1. Hf<sub>4</sub>Ir<sub>3</sub>Cu (space group I4/mmm), Zr incorporated on the Hf sublattice, 12.5% Zr: HSE06 density of electronic states g(E) within roughly 0.4 eV on either side of the Fermi level 0.418 states/eV per atom
2. SnNbVS6 (space group P3m1), P substituting for S (site 5 of 6), 4.17% P: HSE06+D3(BJ) (remark: doubtful: the cells may differ in a second way, such as a distortion that only some of them made, so their differences needn't come from the stated change) total spin moment per cell 4.999 μ_B, maximum local spin moment 1.445 μ_B
3. AgGaP2Se5S (space group P1): rev-vdW-DF2 volume 23.3 Å³/atom
4. PdGeS<sub>2</sub>Te (space group C2/m): vdW-DF-cx average electron effective mass 0.33 mₑ
5. BaRuIrGe<sub>2</sub> (space group I-4m2), neutral Ge vacancy, 25-atom cell: PBEsol density of electronic states g(E) within roughly 0.4 eV on either side of the Fermi level 0.509 states/eV per atom
6. LaAuGaAl<sub>2</sub>, (100) film, about 9 Å thick ({100} on the underlying tetragonal axes), with Zn for the outermost Al: HSE12s computed band gap 0.00 eV
7. YZrN<sub>2</sub> (space group P4/mmm), In incorporated on the Y sublattice, 1 in 8: r2SCAN energy of substitution 4.59 eV
8. FeCo<sub>4</sub>NiPd<sub>2</sub> (space group Cm): PET-OMat-S (machine-learned potential) G<sub>Hill</sub> 79.71 GPa, Young's modulus (Voigt–Reuss–Hill average) 206.1 GPa, highest zone-center phonon frequency of the computed cell 310.3 cm-1, ΔH<sub>mix</sub> relative to FeCo<sub>4</sub>Pd<sub>3</sub> (Pm) and FeCo<sub>4</sub>Ni<sub>3</sub> (Pm) 12.67 meV per atom, Poisson's ratio (Voigt–Reuss–Hill average) 0.293, isotropic aggregate V<sub>P</sub> 5.343 km s⁻¹
9. Ga<sub>3</sub>PAs<sub>2</sub> (0 1 0) surface (space group Cc), 17.8 Å film: MACE-MPA-0 (machine-learned potential) γ<sub>surf</sub> 0.66 J/m^2
10. Ga<sub>2</sub>Te<sub>5</sub> (space group I4/m), Ta incorporated on the Ga sublattice, 1 in 8: DSH computed electronic gap between occupied and empty levels 0.690 eV, total spin moment per cell 2 μ_B, maximum local spin moment 1.301 μ_B
11. Na2CaSnBr6 (space group R3), neutral H interstitial, 30-atom cell: r2SCAN displacement d<sub>max</sub> of the most displaced host atom 0.448 angstrom
12. Pt<sub>4</sub>CoNiCu<sub>8</sub> (space group P2/m): BEEF-vdW density of electronic states g(E) within roughly 0.4 eV on either side of the Fermi level 0.594 states/eV per atom, spin polarisation of the electronic states near the Fermi level -35.63 %, maximum local spin moment 1.752 μ_B